| formula | symmetry | system | functional | result |
|---|---|---|---|---|
| monoclinic Y2Si3O3N4 | P2_1 | - | HSE06 hybrid DFT | calculated minimum direct band gap 5.12 eV |
| Ir2Al | Pnma | - | r2SCAN meta-GGA | V/N 14 Å3/atom |
| CdO | Fm-3m | interstitial N | the study of a defect (r2SCAN, against HSE06's band edges) | ΔEf of the defect at midgap under optimal growth conditions for its formation 4.08 eV; formation energy of the interstitial with the Fermi level at midgap, referenced to the pure element 3.05 eV |
| tetragonal hafnium germanide Hf2Ge | I4/mcm | - | r2SCAN meta-GGA | elongation ratio of the Wulff shape 1; particle flatness (Wulff model) 1.06; average surface energy of the equilibrium crystal shape 2.115 J/m²; nanoparticle formation energy (size 5 nm) -0.412 eV/atom; Wadell sphericity of the Wulff polyhedron 0.96 |
| Mn3FeCo4 | P4/mmm | - | r2SCAN+rVV10 | density ρ 8.34 g cm⁻³; energy relative to the most stable decomposition products 42 meV atom⁻¹; crystal binding energy relative to isolated atoms 4.57 eV/atom; Fermi-level density of states 0.62 per eV per atom |
| hexagonal calcium nickel phosphide Ca5Ni9P7 | P-6 | - | r2SCAN meta-GGA | heat of formation -0.8 eV/atom |
| HfIrGe | Pnma | - | r2SCAN meta-GGA | mean linear thermal expansion coefficient at 300 K within the full quasi-harmonic approximation (r2SCAN) 9.5 10⁻⁶/K; r²SCAN fraction of the positive part of CTE(300 K) compensated by modes with γi < 0 0.00 % |
| B20 ReSi | - | - | GGA-PBEsol | net magnetization 0.0 Bohr magnetons per atom |
| hexagonal Ti2CSb | P6_3/mmc | - | r2SCAN, harmonic | frequency of the lowest-lying optic mode at the Brillouin-zone centre (r²SCAN, imaginary taken as negative) 80 1/cm; ω_max(Γ) (r2SCAN, no LO-TO splitting) 586 1/cm; lowest cell-doubling phonon frequency (r2SCAN, negative if imaginary) 48 1/cm; r2SCAN most negative phonon frequency (0 if no imaginary modes) 0 1/cm; highest frequency in the r²SCAN phonon dispersion 586 1/cm; avg. phonon freq. (DFT, r2SCAN) 288 1/cm |
| hexagonal Co-Al compound Co2Al5 | P6_3/mmc | (11-20) face, nonmagnetic calculation | r2SCAN meta-GGA | surface energy γ 1.7 J/m² |
| orthorhombic lanthanum gallium oxide La2Ga4O9 | Pbam | - | r2SCAN meta-GGA | density ρ 5.88 g cm⁻³; energy relative to the most stable decomposition products 93 meV atom⁻¹; crystal binding energy relative to isolated atoms 5.57 eV/atom |
| cubic lanthanum copper nickel oxide LaCu3Ni4O12 | Im-3 | - | r2SCAN meta-GGA | shear modulus 98 GPa; Young's modulus of elasticity 256 GPa |